DFT results

We ran PBE0-D3(BJ)/SMD//B3LYP-D4 on the aqueous cleavage of the Ge-Si bond of Ge(SiH3)(OH)2-SiH3 (a cluster model of SiGe) by HF2⁻ (3 further explicit waters, etchant at 1 mol/L, associative path) (remark: this method missed its lab check) and found that its Gibbs free energy of the product complex relative to the separated reactants at 25 °C is -1.4 kJ mol⁻¹.
When the aqueous cleavage of the Si-N bond of Si(OSiH3)3-NHSiH3 (a cluster model of silicon oxynitride) by HF (3 further explicit waters, etchant at 1 mol/L, associative path) is calculated with r2SCAN-D4/SMD//B3LYP-D4 (remark: this method missed its lab check), the Gibbs free energy of the product complex relative to the separated reactants at 25 °C is -13.5 kJ mol⁻¹.
When the aqueous cleavage of the Sn-O bond of Sn(OH)3-OIn(OH)2(H2O) (a cluster model of an oxide of In, Ga, Zn or Sn, such as IGZO or ITO) by H3PO4 (3 further explicit waters, etchant at 1 mol/L, a path on which the metal first binds the new group) is calculated with ωB97M-V/SMD//B3LYP-D4 (remark: this method missed its lab check; includes the metal's uptake of water; the metal may hold too few waters; forms with a further bridge, which can be much lower, were left out), the Gibbs free energy of the product complex relative to the separated reactants at 25 °C is -92.0 kJ mol⁻¹.
When the aqueous cleavage of the Si-Si bond of Si(SiH3)(NH2)(OH)-SiH3 (a cluster model of silicon with nitrogen) by OH⁻ (microsolvated by 3 extra waters, 1 mol/L etchant, associative route) is calculated with LC-ωPBE-D3(BJ)/SMD//B3LYP-D4 (remark: this method missed its lab check), the Gibbs free energy of the product complex relative to the separated reactants at 25 °C is -95.4 kJ mol⁻¹.
When HF2⁻-induced cleavage in water of the Ge–Si bond in a Ge(OSiH3)3-SiH3 cluster representing SiGe below its native oxide layer (microsolvated by 3 extra waters, 1 mol/L etchant, associative route) is calculated with PBE0-D3(BJ)/SMD//B3LYP-D4 (remark: this method missed its lab check), the Gibbs free energy of the product complex relative to the separated reactants at 25 °C is -1.5 kJ mol⁻¹.
We ran ωB97M-V/C-PCM//B3LYP-D4 on the aqueous cleavage of the Si-O bond of Si(OH)3-OB(OH)3⁻ (a cluster model of borosilicate glass) by water (helped by H3PO4) (microsolvated by 3 extra waters, 1 mol/L etchant, associative route) (remark: this method missed its lab check) and found that its Gibbs free energy of the product complex relative to the separated reactants at 25 °C is -21.0 kJ mol⁻¹.
When the reaction in which H2O2 in water oxidizes the gallium–arsenic bond of the GaAs model cluster Ga(OH)2(H2O)-AsH2 (stepwise oxidation mechanism, 3 additional explicit waters, etchant concentration 1 mol/L) is calculated with LC-ωPBE-D3(BJ)/SMD//B3LYP-D4 (remark: this method missed its lab check; includes the metal's uptake of water; the metal may hold too few waters), the Gibbs free energy of the product complex relative to the separated reactants at 25 °C is -315.6 kJ mol⁻¹.
When the aqueous cleavage of the In-P bond of In(OH)2(H2O)-PH2 (a cluster model of InP) by HF2⁻ (3 further explicit waters, etchant at 1 mol/L, a path on which the metal first binds the new group) is calculated with ωB97M-V/C-PCM//B3LYP-D4 (remark: this method missed its lab check; includes the metal's uptake of water; the metal may hold too few waters), the Gibbs free energy of the product complex relative to the separated reactants at 25 °C is -24.4 kJ mol⁻¹.
When In–As bond cleavage in InCl2(H2O)-AsH2 (a cluster model of InAs) by HBr in aqueous solution (3 additional explicit water molecules, 1 M preassociated etchant, incoming ligand binds to the metal first) is calculated with PBE0-D3(BJ)/SMD//B3LYP-D4 (remark: this method missed its lab check; includes the metal's uptake of water; the metal may hold too few waters), the Gibbs free energy of the product complex relative to the separated reactants at 25 °C is 11.4 kJ mol⁻¹.
When the cleavage of the Si–Si bond in the Si cluster model SiH2(SiH3)-SiH3 by aqueous HF2⁻ (microsolvated by 3 extra waters, 1 mol/L etchant, associative route) is calculated with ωB97M-V/SMD//B3LYP-D4 (remark: this method missed its lab check), the Gibbs free energy of the product complex relative to the separated reactants at 25 °C is -66.2 kJ mol⁻¹.
We ran PBE0-D3(BJ)/SMD//B3LYP-D4 on the aqueous cleavage of the Hf-O bond of Hf(OH)3-OY(OH)2(H2O) (a cluster model of doped or mixed HfO2) by HF with H3O⁺ (3 additional explicit water molecules, 1 M preassociated etchant, incoming ligand binds to the metal first) (remark: this method missed its lab check; includes the metal's uptake of water; the metal may hold too few waters; forms with a further bridge, which can be much lower, were left out) and found that its Gibbs free energy of the product complex relative to the separated reactants at 25 °C is -169.9 kJ mol⁻¹.
We ran r2SCAN-D4/SMD//B3LYP-D4 on the aqueous cleavage of the Si-O bond of Si(CH2Cl)(OH)2-OSiH3 (a cluster model of a low-k film or a silane's monolayer) by HF with H3O⁺ (explicit solvation by 3 extra waters, 1 molar etchant in preassociated form, associative channel) (remark: this method missed its lab check) and found that its Gibbs free energy of the product complex relative to the separated reactants at 25 °C is 13.5 kJ mol⁻¹.
When the aqueous Ge–O cleavage reaction between NH2OH (reacting at its O site) and Ge(OH)3-OGe(OH)3 (a molecular model of GeO2) (microsolvated by 3 extra waters, 1 mol/L etchant, associative route) is calculated with LC-ωPBE-D3(BJ)/SMD//B3LYP-D4 (remark: this method missed its lab check), the Gibbs free energy of the product complex relative to the separated reactants at 25 °C is 22.4 kJ mol⁻¹.
When the aqueous cleavage of the Si-Si bond of Si(OH)3-SiH2OH (a cluster model of silicon) by F⁻ (3 further explicit waters, etchant at 1 mol/L, associative path) is calculated with DLPNO-CCSD(T)/CBS//B3LYP-D4 plus ωB97M-V/SMD solvation (remark: this method missed its lab check), the Gibbs free energy of the product complex relative to the separated reactants at 25 °C is -110.1 kJ mol⁻¹.
When neutral Si–N hydrolysis of Si(NH2)(OH)2-NHSiH3 (Si3N4 cluster model) in water (model with 3 extra explicit waters, reacting associatively in pure water) is calculated with ωB97M-V/SMD//B3LYP-D4 (remark: this method missed its lab check), the Gibbs free energy of the product complex relative to the separated reactants at 25 °C is -33.3 kJ mol⁻¹.
We ran ωB97M-V/C-PCM//B3LYP-D4 on the aqueous cleavage of the Ge-O bond of Ge(OH)3-OSi(OH)3 (a cluster model of SiGe's oxide) by H2O2 (keeping its O-O bond) (microsolvated by 3 extra waters, 1 mol/L etchant, associative route) (remark: this method missed its lab check) and found that its Gibbs free energy of the product complex relative to the separated reactants at 25 °C is 39.4 kJ mol⁻¹.